DFT results

VASP (PBEsol) predicts that MoS2 grown at 1100 °C (anion share 0.85) with Ta at a doping level of 10^20.67 cm⁻³ (remark: an upper limit) has a log₁₀ of the charge carried by compensating defects in e per cm³ of 12.
VASP (PBEsol) predicts that beryllium-doped GaP containing 40 mol% AlP, with a dopant concentration of 10^17.25 cm⁻³, after growth in 10^−1 bar of hydrogen at 850 °C and anion share 0.45 followed by annealing at 550 °C (remark: an upper limit) has a log₁₀ of the charge carried by compensating defects in e per cm³ of 12.
Our DFT code (r2SCAN) gives WSe2 grown at 1100 °C (anion share 0.65) with Nb at a doping level of 10^20.3 cm⁻³ (remark: an upper limit) a log₁₀ of the charge carried by compensating defects in e per cm³ of 12.
Our DFT code (r2SCAN) gives a crystal of ZnO with sodium doping of 10^15.5 per cm³, thermally annealed at 750 °C following 750 °C growth at anion share 1 under hydrogen at 10^0 bar (remark: hydrogen from H2 or its compound with the anion, whichever gives it the lower chemical potential; an upper limit) a log₁₀ of the charge carried by compensating defects in e per cm³ of 12.
Our DFT code (r2SCAN) predicts that WS2, doped with 10^19 cm⁻³ Ta, grown at 900 °C with anion share 0 (remark: an upper limit) has a log₁₀ of the charge carried by compensating defects in e per cm³ of 12.
VASP (PBEsol with hybrid band edges) gives 50% WSe2-alloyed WS2:Nb (N_Nb = 10^20.66 cm⁻³, T_growth = 650 °C, anion share = 0.3) (remark: an upper limit) a log₁₀ of the charge carried by compensating defects in e per cm³ of 12.
VASP (PBEsol with hybrid band edges) predicts that SnSe grown at 300 °C (anion share 1) with K at a doping level of 10^17 cm⁻³ (remark: an upper limit) has a log₁₀ of the charge carried by compensating defects in e per cm³ of 12.
HSE06 defect energies in mass action gives a 4H-SiC crystal grown at 1200 °C (anion share 1) with Al incorporated at 10^17.9 cm⁻³ (remark: an upper limit) a log₁₀ of the charge carried by compensating defects in e per cm³ of 12.
VASP (PBEsol) gives SnS, doped with 10^19.48 cm⁻³ Na, grown at 300 °C with anion share 1 (remark: an upper limit) a log₁₀ of the charge carried by compensating defects in e per cm³ of 12.
Our DFT code (r2SCAN) gives gallium-doped Ge–5% Si alloy grown at 850 °C with a dopant concentration of 10^19.9 cm⁻³ (remark: an upper limit) a log₁₀ of the charge carried by compensating defects in e per cm³ of 12.
Our DFT code (r2SCAN) gives SnO grown at 550 °C (anion share 1) with Tl at a doping level of 10^18.3 cm⁻³ (remark: an upper limit) a log₁₀ of the charge carried by compensating defects in e per cm³ of 12.
Our DFT code (r2SCAN) predicts that GaAs, doped with 10^17.4 cm⁻³ Be, grown at 600 °C with anion share 0.5 (remark: an upper limit) has a log₁₀ of the charge carried by compensating defects in e per cm³ of 12.
Our DFT code (r2SCAN) gives a crystal of GeO2 with aluminum doping of 10^15 per cm³, thermally annealed at 1000 °C following 1200 °C growth at anion share 1 under hydrogen at 10^0 bar (remark: hydrogen from H2 or its compound with the anion, whichever gives it the lower chemical potential; an upper limit) a log₁₀ of the charge carried by compensating defects in e per cm³ of 12.
HSE (33% exact exchange) defect energies with mass action predicts that CuGaSe2, doped with 10^19 cm⁻³ Li, grown at 700 °C with anion share 1 and copper share 1 has a log₁₀ of the charge carried by compensating defects in e per cm³ of 16.53 and a thermodynamic supersaturation of -0.466 eV.
Our DFT code (r2SCAN) gives AlSb grown at 400 °C (anion share 0.3) with Zn at a doping level of 10^17.55 cm⁻³ (remark: an upper limit) a log₁₀ of the charge carried by compensating defects in e per cm³ of 12.
VASP (PBEsol) predicts that Si with 45% Ge, doped with 10^15.1 cm⁻³ Ga, grown at 600 °C (remark: an upper limit) has a log₁₀ of the charge carried by compensating defects in e per cm³ of 12.